Calculated properties

- 4H-silicon carbide in P6_3mc, H–Mg complex (H_i–Mg_Si), 4H polytype, charge +1, spin 1, on the quasi-cubic site of Si, about Cs symmetry, nucleus: H with 1 C at 1.09 Å, part of the defect, 4.47 Å from the atom with the most spin: DFT-HSE06 isotropic component of the ¹H hyperfine tensor -2.67 MHz, T(¹H) (A∥ = A_iso + 2T) 0.72 MHz, Voronoi spin population of the atom -0.001 electrons, integrated s spin density inside the atomic PAW sphere -0.001 electrons